MgO (magnesia) (Fm-3m), substitutional lead impurity at the magnesium site, charge +1, spin 1/2, about Oh symmetry, nucleus: Pb with 6 O at 2.24 Å, part of the defect and with the most spin / DD-PBE0 on HSE06 geometries (remark: the isotropic part lacks core polarization) / isotropic ²⁰⁷Pb hyperfine coupling a: 43097 MHz / anisotropic ²⁰⁷Pb hyperfine constant b (A∥ = a + 2b): 0.00 MHz